Calculated properties

formula & method & remark & largest atom-resolved magnetic moment [μB] & volume magnetization μ$_{0M}$ [T] & unsigned degree of spin polarisation at E$_F$ [%] & E(lowest non-FM order) − E(FM) [meV per magnetic atom] \\
\hline
orthorhombic iron tetraboride & r²SCAN+rVV10 & the magnetic order is undecided & 0.13 & 0.06 & 57 & 2 \\